compound, system, method, remark, result
"amorphous multicomponent oxide with In, Ga and Zn cations in a mole ratio of 2:3:1", "In atom (with a share of the trapped electrons; neighbours O at 2.12, 2.19, 2.21 and 2.49 Å; nearest metal In at 2.70 Å; 3.76 Å from the defect) at interstitial H (charge -1; as a hydroxyl; nearest metals Ga at 2.4 Å, Ga at 2.5 Å, In at 2.6 Å, Ga at 2.8 Å and In at 3.2 Å)", r2SCAN ΔSCF, "not checked against measurements; a learned potential made the glass; the structure isn't a minimum in HSE06; metals trap two of the electrons, and in HSE06 such forms are almost never as stable as charge +1; without the cell's charged background, about 0.2 eV higher per unit of positive charge", ΔBE(In 3d) relative to the In mean in the defect-free film -0.23 eV
gaseous GeCp(OH), name: (cyclopentadienyl)(hydroxo)germanium, G0W0@ωB97X-D3(BJ)//ωB97X-D3(BJ), -, "electron binding energy of occupied level 1, numbered downward from the highest with degenerate levels taken together 8.9 eV; electron binding energy of occupied level 2, numbered downward from the highest with degenerate levels taken together 8.9 eV; electron binding energy of occupied level 3, numbered downward from the highest with degenerate levels taken together 9.5 eV; electron binding energy of occupied level 4, numbered downward from the highest with degenerate levels taken together 11.6 eV; electron binding energy of occupied level 5, numbered downward from the highest with degenerate levels taken together 13.0 eV; electron binding energy of occupied level 6, numbered downward from the highest with degenerate levels taken together 13.1 eV"